DFT results

Calculations on RbCuHfTe3 [Cmcm] with r2SCAN+rVV10 yield a modulus of rigidity (G) of 20 GPa and an E of 49 GPa. Calculations on CrNdSe3 [Pnma, orthorhombic] with r2SCAN, over all directions yield an average electron effective mass of 0.49 m₀. Calculations on W2SiTeSe5 [P2, monoclinic] with r2SCAN+rVV10 yield a computed Kane energy at the minimum direct band gap of 2.46 eV. Calculations on NiTa2Se6 [P-3m1, trigonal] with r2SCAN+rVV10 yield a modulus of rigidity (G) of 24 GPa and an E of 60 GPa.